{"compound": "β-Si₃N₄", "system": "Li_Si, q = -3, defect density 1×10²⁰ cm⁻³, without phonon-carrier scattering, orientational average", "method": "PBEsol (partly with r2SCAN force constants) + T-matrix and Boltzmann transport", "remark": "the same calculation in r2SCAN missed its lab check on dopants that give free carriers; the defect's scattering is probably a little low; this method makes the pure crystal's conductivity far too high", "lattice thermal conductivity at 200 K [W/(m K)]": 120, "lattice thermal conductivity at 400 K [W/(m K)]": 65.0, "lattice thermal conductivity at 600 K [W/(m K)]": 45.6}
{"compound": "bare Si(100), with buckled dimers (p(2×2))", "system": "surface Si atom (bonded to 3 Si, and to P of the adsorbate; 0.5 Å below the adsorbate-free surface's top heavy atom) beside intact adsorbed PCl3, coverage 0.85 per nm²", "method": "r2SCAN ΔSCF on r2SCAN+rVV10 geometries", "remark": "its lab check passed, but had no case like this; at best metastable, as a reacted form is lower", "core-level Si 2p3/2 binding energy (from the vacuum level of the adsorbate-free surface, calibrated to one measured line) [eV]": 104.85, "core-level Si 2p3/2 binding-energy shift (relative to the substrate's own line) [eV]": 0.61, "initial-state part of the Si 2p3/2 shift (relative to the substrate's own line) [eV]": 0.54, "final-state (screening) part of the Si 2p3/2 shift (relative to the substrate's own line) [eV]": 0.07}
{"compound": "gas-phase reaction CH3CH(OH)CH2NCH2 → CH2CHCH2NCH2 + H2O", "method": "RPBE//PBE0-D3(BJ)", "remark": "not checked against measurements", "reaction enthalpy at 298 K [kJ/mol]": 43.6}
{"compound": "amorphous InGaZnO4 of low density (5.53 g/cm³)", "system": "In atom (bonded to 5 O and 1 H; to 5 O without the defect; 2.11 Å from the defect) at an O vacancy holding two H (charge +2; as one H on metal and a hydroxyl; the missing O was bonded to 3 In and 1 Ga; nearest metals Ga at 1.9 Å, In at 2.3 Å, In at 2.4 Å, In at 2.6 Å and In at 3.5 Å)", "method": "DFT (r2SCAN)", "remark": "such values missed their lab check, which had only other elements; a learned potential made the glass; includes a lasting rearrangement of the glass", "quadrupole coupling C_Q of ¹¹⁵In [MHz]": 246, "field-gradient asymmetry η": 0.66}